Calculated properties

InGaZnO₄ in a low-density amorphous state at 5.24 g/cm³, O atom (bonded to 2 In and 1 Zn; 3.41 Å from the defect) at an O vacancy holding one H (charge -1; as H on metal; the missing O was bonded to 1 In, 1 Ga and 1 Zn; nearest metals In at 1.5 Å, Ga at 1.7 Å, Zn at 1.9 Å, Zn at 3.4 Å and Zn at 3.4 Å); r²SCAN (remark: such values missed their lab check; a learned potential made the glass; metals trap two of the electrons, and in HSE06 such forms are almost never as stable as charge +1); ¹⁷O quadrupole coupling C_Q (eQV_zz/h): 4.83 MHz; quadrupolar asymmetry parameter η_Q: 0.28